{"formula": "adsorbed CH₃O on Ru(101̄5) with preadsorbed C₂H₅ at 5.9 per nm²", "case": "in-plane cell area 1.35 nm²", "xc": "rev-vdW-DF2", "remark": "the layer rearranges into a higher form than its reference, and a lower one may exist; the layer has a lower arrangement that the search missed; the search may have missed a lower arrangement of the layer", "shortest O–Ru bond length between adsorbate and surface [Å]": 2.08, "longest C–H bond in the adsorbed species [Å]": 1.11, "C–O bond length in the adsorbate [Å]": 1.42}